First-principles data

MgIr2S4 (Fd-3m, no. 227), temperature: 800 by hybrid DFT (HSE06) => κL along the highest-κL direction (BTE, HSE06, 800 K) 10.66 W/(m·K), direction-averaged LTC in the isotopically pure limit at 800 K (phonon BTE at the HSE06 level) 10.70 W/(m·K), 4ph share of the total scattering rate of heat-carrying phonons at 800 K (HSE06 phonon BTE) 8.9 %, HSE06 BTE mean free path Λ50 at 50% thermal conductivity accumulation at 800 K 89.0 nm, κL along a at 800 K (HSE06, BTE) 10.66 W/(m·K), bb component of the lattice thermal conductivity tensor at 800 K (BTE with HSE06 force constants) 10.66 W/(m·K)